DFT results

Crystal  Case  Functional  Remark  Result
volume self-diffusion in copper  -  rev-vdW-DF2  the same calculation in r2SCAN missed its lab check  energy required to form a Cu vacancy 1.12 eV; SIA formation energy of Cu 3.24 eV
gaseous MoCl2(PMe3)2  name: dichlorobis(trimethylphosphine)molybdenum  ωB97M-V//ωB97X-D3(BJ)  a ground state's spin is unsure  ΔE$_{relax}$ (cation, neutral geometry → cation geometry) -0.75 eV; change in anion energy upon geometry optimization from the neutral structure -0.21 eV